DFT results

formula & system & theory & remark & binding energy (positive if bound) relative to 3 free H atoms (Fermi level at the VBM of amorphous InGaZnO4) [eV] \\
\hline
Ga vacancy with added 3 H near the interface of amorphous SiO2 on amorphous InGaZnO4 (model 2) & distance from interface 1 into the amorphous InGaZnO$_{4}$: 2.4 Å & r2SCAN & one site in one model; includes a wider rearrangement of the stack; an unsure charge correction; not checked against measurements & 12.86 \\